Compound, Space group, Case, Functional, Remark, Result
InNbO3, I41md, -, hybrid DFT (HSE06), -, calculated electronic band gap 0.45 eV
lanthanum tin nitride La3SnN2, Pmmn, -, "HSE06 (on a learned potential's structures, which DFT didn't relax again where its forces were small, with any size correction from that potential's own relaxations, and in HSE06's lattice)", here with no correction for the supercell's size, HSE06 migration barrier of interstitial Cu along the lowest-energy path 0.318 eV
double perovskite La2MgZrO6, -, "ion: Cu, by: interstitial, directions: 1", "HSE06 (on a learned potential's structures, which DFT didn't relax again where its forces were small, with any size correction from that potential's own relaxations, and in HSE06's lattice)", -, HSE06 migration barrier of interstitial Cu along the lowest-energy path 0.589 eV
Mg3Hg12FeS16, I-43m, -, r2SCAN+rVV10, -, bulk modulus B 62 GPa
gallium aluminum phosphide GaAl2P3, Cc, (010) surface plane, DFT (r2SCAN), -, ionisation energy 5.86 eV
AgMoO2(AsO4), P212121, -, DD-r2SCANH with spin-orbit coupling, -, calculated electronic band gap 4.06 eV
VGe2, P6222, dilute Ga solute, DFT (PBEsol), -, solution enthalpy ΔH_sol of gallium -0.08 eV; solution energy of Ga at the solubility limit 0.00 eV; volume change per Ga solute atom 0.0 Å3; ΔH_sol(saturation) − ΔH_sol(elemental reference) 0.09 eV
Ba2PO3N, Pnma, -, hybrid DFT (HSE06), -, calculated electronic band gap 4.94 eV
Y4SeS2, R-3m, -, DFT (r2SCAN), -, G 42 GPa; Young's modulus 106 GPa
potassium scandium selenide KScSe2, R-3m, -, r2SCAN+rVV10, -, volume 25.7 Å^3/atom
mercury zinc selenide Hg3ZnSe4, I-42m, -, DFT (r2SCAN), -, heat of formation -0.40 eV atom⁻¹
intermetallic HfNb2Mo(013) surface, Immm, -, DFT (r2SCAN), -, vacuum work function 3.71 eV
Ta2SiC, P63/mmc, (10-11) surface, DFT (r2SCAN), -, γ_surf 2.35 J m⁻²
samarium palladium oxide Sm4PdO7, P-1, -, hybrid DFT (HSE06), 4f levels left out, "calculated smallest direct band-gap energy Eg,dir 2.88 eV; calculated band gap with SOC 2.75 eV"
zirconium niobium phosphide Zr26NbP27, Fm-3m, -, DFT (r2SCAN), -, volume 18.4 Å^3/atom
sodium gold selenide Na3AuSe2, R-3c, -, r2SCAN+rVV10, -, volume 25.2 Å^3/atom